{"formula": "Pb2SnS2Te", "sg": "P-3m1", "case": "+2.4% uniaxial strain along [0001], other dimensions held", "xc": "r2SCAN", "strain-induced change in total energy [meV/atom]": 3.670, "uniaxial normal stress (compression negative) [GPa]": 1.754}
{"formula": "BiSAt", "sg": "#11", "case": "uniaxial strain ∥ [100]: +1.5%", "xc": "PET-MAD-S 1.6+D3(BJ) (machine-learned potential)", "strain-induced change in total energy [meV/atom]": 0.260, "uniaxial normal stress (compression negative) [GPa]": 0.150}
{"formula": "CsKNaSb", "sg": "P-3m1", "case": "-3% uniaxial strain along [11-20]", "xc": "r2SCAN", "strain-induced change in total energy [meV/atom]": 3.051, "uniaxial normal stress (compression negative) [GPa]": -0.791}
{"formula": "3C-silicon carbide", "case": "under biaxial strain of +1% in the (110) plane", "xc": "GFN1-xTB (tight binding)", "strain-induced change in total energy [meV/atom]": 3.216, "mean biaxial stress (tension positive) [GPa]": 4.511}
{"formula": "AlPS3Se", "sg": "P1", "case": "+1.6% biaxial strain in the (001) plane", "xc": "PET-OMat-S+D3(BJ) (machine-learned potential)", "strain-induced change in total energy [meV/atom]": 0.566, "mean biaxial stress (tension positive) [GPa]": 0.249}
{"formula": "purple plague (AuAl2)", "sg": "Fm-3m", "case": "-1.5% biaxial strain in the (111) plane", "xc": "PET-OMat-S (machine-learned potential)", "strain-induced change in total energy [meV/atom]": 1.563, "mean biaxial stress (tension positive) [GPa]": -1.419}
{"formula": "SrMgSe2", "sg": "#166", "case": "under biaxial strain of +1.5% in the (0001) plane", "xc": "PBEsol", "strain-induced change in total energy [meV/atom]": 3.212, "mean biaxial stress (tension positive) [GPa]": 1.399}
{"formula": "Y3Sc2InN6", "sg": "#12", "case": "uniaxial strain ∥ [010]: +1.2%", "xc": "MACE-MPA-0+D3(BJ) (machine-learned potential)", "strain-induced change in total energy [meV/atom]": 1.802, "uniaxial normal stress (compression negative) [GPa]": 3.581}
{"formula": "tellurium trioxide (TeO3)", "sg": "#167", "case": "uniaxial ε_[0001] = +3%, ε⊥ = 0", "xc": "PBEsol", "strain-induced change in total energy [meV/atom]": 7.730, "uniaxial normal stress (compression negative) [GPa]": 7.494}
{"formula": "ordered Ba0.25Sr0.75O", "sg": "#221", "case": "+2% biaxial (001) strain at constant perpendicular cell length", "xc": "PBEsol", "strain-induced change in total energy [meV/atom]": 8.427, "mean biaxial stress (tension positive) [GPa]": 3.767}
{"formula": "Ga3PAs2", "sg": "#156", "case": "uniaxial ε_[0001] = +1.5%, ε⊥ = 0", "xc": "GFN1-xTB (tight binding)", "strain-induced change in total energy [meV/atom]": 1.894, "uniaxial normal stress (compression negative) [GPa]": 1.695}
{"formula": "hexagonal gallium(III) sulfide", "case": "under biaxial strain of -2% in the (0001) plane", "xc": "PBEsol", "strain-induced change in total energy [meV/atom]": 4.178, "mean biaxial stress (tension positive) [GPa]": -1.693}
{"formula": "Au3Cu", "sg": "Pm-3m", "case": "+2% biaxial strain in the (110) plane, other dimensions held", "xc": "PBEsol", "strain-induced change in total energy [meV/atom]": 12.73, "mean biaxial stress (tension positive) [GPa]": 6.346}
{"formula": "Ag4AuSn", "sg": "#5", "case": "uniaxial strain ∥ [001]: -2.4%", "xc": "BEEF-vdW", "remark": "doubtful", "strain-induced change in total energy [meV/atom]": 2.567}
{"formula": "TaIrSi", "sg": "#216", "case": "under biaxial strain of -2.25% in the (001) plane", "xc": "PBEsol", "strain-induced change in total energy [meV/atom]": 15.80, "mean biaxial stress (tension positive) [GPa]": -6.549}
{"formula": "CdI2-type hafnium disulfide", "case": "uniaxial strain ∥ [1-100]: +2%", "xc": "rev-vdW-DF2", "strain-induced change in total energy [meV/atom]": 3.509, "uniaxial normal stress (compression negative) [GPa]": 2.627}